DFT results

[r²SCAN+rVV10] 1T-TaS2 (P-3m1), Cu substituting for Ta, 1 in 9: density of states within about 0.4 eV of the Fermi level = 0.360 states/eV per atom
[r²SCAN+SOC] Co5 Fe1 Ga6 (C2/m), Cd(Ga) (next to 6 Co and 2 Fe), 1/12 substitution: density of states within about 0.4 eV of the Fermi level = 0.427 states/eV per atom
[r²SCAN+rVV10] Ge1 Si2 Sn1 (R3̄m), B(Si) (next to 3 Ge and 1 Sn), 1/16 substitution: density of states within about 0.4 eV of the Fermi level = 0.096 states/eV per atom
[PBEsol] Au1 Ba1 Ge1 (P2₁3), As(Ge), 1/8 substitution: density of states within about 0.4 eV of the Fermi level = 0.460 states/eV per atom
[PBEsol] C1 Cr1 N5 Nb5 (Pm), Sb(Nb) (site 5 of 5), 1/10 substitution (remark: not the ground state): density of states within about 0.4 eV of the Fermi level = 0.410 states/eV per atom, spin polarisation near the Fermi level = 10.01 %, net spin moment of the cell = 5.42 μB, largest spin moment on one atom = 2.450 μB
[LDA] Al1 Au2 Pd2 (I4/mmm), Sn(Al), 1/5 substitution: density of states within about 0.4 eV of the Fermi level = 0.327 states/eV per atom
[r²SCAN+SOC] Hf1 N5 Ti5 (C2/m), Zr(Ti) (site 1 of 3), 20% Zr doping: density of states within about 0.4 eV of the Fermi level = 0.424 states/eV per atom
[r2SCAN] Co1 Cu1 (R3m), Ni(Co) (site 1 of 4), 6.25% Ni doping: density of states within about 0.4 eV of the Fermi level = 0.596 states/eV per atom, spin polarisation near the Fermi level = -51.59 %, net spin moment of the cell = 27.42 μB, largest spin moment on one atom = 1.920 μB
[r2SCAN] YbH2O2Cl (P21/m), Hf substituting for Yb, 12.5% Hf (remark: doubtful): density of states within about 0.4 eV of the Fermi level = 1.873 states/eV per atom
[HSE06] C1 Cr1 Ga1 Nb1 (P6₃mc), B(C), 1/8 substitution: density of states within about 0.4 eV of the Fermi level = 0.393 states/eV per atom
[mBEEF] Si1 Sr1 Zn1 (P6₃/mmc), Cᵢ⁰, 24-atom simulation cell (remark: doubtful: the average over energy may be far from the value at the Fermi level itself, and can even change the other way): density of states within about 0.4 eV of the Fermi level = 0.235 states/eV per atom
[r2SCAN] Ge5Si5C2 (P1): density of states within about 0.4 eV of the Fermi level = 0.110 states/eV per atom
[r2SCAN] Ag1 Al1 Sc1 (P6̄2c): density of states within about 0.4 eV of the Fermi level = 0.446 states/eV per atom
[HSE06] Co1 Ru5 W2 (Amm2), V(Co)⁰, 32-atom simulation cell: density of states within about 0.4 eV of the Fermi level = 0.591 states/eV per atom
[optB86b-vdW] Ti₂AlC MAX phase, vanadium-on-titanium substitution, 1/16 substitution: density of states within about 0.4 eV of the Fermi level = 0.410 states/eV per atom
[HISS] Zr2TiSn (P4/mmm): density of states within about 0.4 eV of the Fermi level = 0.818 states/eV per atom